First-principles data

1. BaRh6Si4 (P-6m2): BEEF-vdW mean density of states in a window of roughly ±0.4 eV centred on EF 0.370 states/eV per atom
2. Cu3SbS4 (Pmn21), Ge substituting for Cu (site 2 of 2), 1 in 12: PBEsol mean density of states in a window of roughly ±0.4 eV centred on EF 0.462 states/eV per atom
3. C1 Hf2 Zn1 (P6₃/mmc): vdW-DF-cx mean density of states in a window of roughly ±0.4 eV centred on EF 0.592 states/eV per atom
4. Hf1 N5 Nb1 Zr3 (R3m), neutral oxygen interstitial, 30-atom cell: HSE06 mean density of states in a window of roughly ±0.4 eV centred on EF 0.250 states/eV per atom
5. Pt12 Ta1 Y3 (P4/mmm), neutral platinum-on-yttrium antisite (site 2 of 2), 32-atom cell: HSE06 mean density of states in a window of roughly ±0.4 eV centred on EF 0.488 states/eV per atom
6. C4 Mo1 Ta4 V1 (P1̄): PBEsol mean density of states in a window of roughly ±0.4 eV centred on EF 0.546 states/eV per atom
7. Ca1 Sr5 Zn6 (C2/m), lanthanum atom occupying a strontium lattice site (site 3 of 3), 1 in 15: WC mean density of states in a window of roughly ±0.4 eV centred on EF 0.643 states/eV per atom
8. B2 C1 V5 (I4/mcm): rMS-RPBEl mean density of states in a window of roughly ±0.4 eV centred on EF 0.464 states/eV per atom
9. Fe8 Mg1 Ta3 (P3m1), neutral missing iron atom (site 2 of 4), 36-atom cell: PBEsol (remark: doubtful) mean density of states in a window of roughly ±0.4 eV centred on EF 1.114 states/eV per atom, spin polarization around the Fermi energy -3.83 %, maximum spin magnetic moment on a single atom 1.297 μ_B
10. Ba1 Ga6 Zn2 (P4/mmm), germanium atom occupying a gallium lattice site (10-fold site), 1 in 24: LDA mean density of states in a window of roughly ±0.4 eV centred on EF 0.340 states/eV per atom
11. Co1 Pt1 Si1 (F4̄3m), neutral silicon-on-platinum antisite, 24-atom cell: MS-B86bl mean density of states in a window of roughly ±0.4 eV centred on EF 0.371 states/eV per atom
12. Hf3 Se8 Ta1, 2D form: v2-sregTM mean density of states in a window of roughly ±0.4 eV centred on EF 0.319 states/eV per atom
13. Cu4 Pd1 (P4₂/m), lithium atom occupying a copper lattice site (site 2 of 4), 1 in 32: PBEsol mean density of states in a window of roughly ±0.4 eV centred on EF 0.315 states/eV per atom
14. delta′-dititanium nitride (I4₁/amd), rhodium atom occupying a titanium lattice site, 1 in 20: HSE06 mean density of states in a window of roughly ±0.4 eV centred on EF 0.372 states/eV per atom
15. Ir1 Si1 Ti1 (Pnma), neutral missing titanium atom, 24-atom cell: PBEsol (remark: doubtful: the average over energy may be far from the value at the Fermi level itself, and can even change the other way) mean density of states in a window of roughly ±0.4 eV centred on EF 0.627 states/eV per atom
16. Pd2InO4 (I41/a): r2SCAN mean density of states in a window of roughly ±0.4 eV centred on EF 0.306 states/eV per atom
17. In2 Pd1 Sn4 Sr2 (I4/mmm), neutral indium-on-tin antisite, 36-atom cell: r2SCAN+rVV10 mean density of states in a window of roughly ±0.4 eV centred on EF 0.451 states/eV per atom
18. Fe11 Si5 (Pm3̄m), lead atom occupying an iron lattice site (next to 8 Fe), 1 in 22: PBEsol mean density of states in a window of roughly ±0.4 eV centred on EF 0.732 states/eV per atom, spin polarization around the Fermi energy 33.56 %, total spin magnetic moment of the cell 20.26 μ_B, maximum spin magnetic moment on a single atom 2.610 μ_B
19. VB (vanadium monoboride) (P2₁/m): LDA mean density of states in a window of roughly ±0.4 eV centred on EF 0.332 states/eV per atom
20. D03-ordered triiron aluminide, lead atom occupying an aluminum lattice site, 12.5% Pb: r2SCAN mean density of states in a window of roughly ±0.4 eV centred on EF 0.749 states/eV per atom, spin polarization around the Fermi energy -53.84 %, total spin magnetic moment of the cell 59.62 μ_B, maximum spin magnetic moment on a single atom 2.697 μ_B
21. Mo1 Nb1 Te8 V2 (Pmm2), neutral hydrogen interstitial, 24-atom cell: r2SCAN+rVV10 mean density of states in a window of roughly ±0.4 eV centred on EF 0.359 states/eV per atom, spin polarization around the Fermi energy 29.90 %, total spin magnetic moment of the cell 3.502 μ_B, maximum spin magnetic moment on a single atom 1.327 μ_B
22. Ag12Zn3Ga (P4/mmm), neutral Ag vacancy (site 5 of 5), 32-atom cell: r2SCAN-L mean density of states in a window of roughly ±0.4 eV centred on EF 0.284 states/eV per atom
23. Pt2Si (P31m), Fe substituting for Pt (11-fold site), 1 in 18: PBEsol mean density of states in a window of roughly ±0.4 eV centred on EF 0.261 states/eV per atom, spin polarization around the Fermi energy -38.21 %, total spin magnetic moment of the cell 2.691 μ_B, maximum spin magnetic moment on a single atom 2.596 μ_B
24. Hf3 P1 (I4̄), titanium atom occupying a hafnium lattice site (14-fold site), 8.33% Ti: optB88-vdW mean density of states in a window of roughly ±0.4 eV centred on EF 0.748 states/eV per atom